Calculated properties

Formula, Case, Functional, Result
Ca/Mo co-doped tetragonal HfO2 (P42/nmc) with 3.12% Ca and 3.12% Mo on the cation sites, "stress-free, one quasi-random Hf30CaMoO64 cell", r²SCAN+rVV10, mean net Bader charge of Ca 1.59 e; mean net Bader charge of Hf 2.74 e; mean net Bader charge of Mo 2.81 e; mean net Bader charge of O -1.35 e
"wz-Al0.67Sc0.33N:Ca,Si with 2.08% Ca and 2.08% Si as percentages of all cation sites", "stress-free, one quasi-random Al30Sc16SiCaN48 cell", r²SCAN+rVV10, mean net Bader charge of Ca 1.42 e